Calculated properties

fcc iron (space group Fm3̄m) by EAM (force field) (remark: not the ground state) => B0 52 GPa; vs experiment: bulk modulus = 127 GPa (fcc, zero-pressure term of linear pressure fit, synchrotron X-ray diffraction)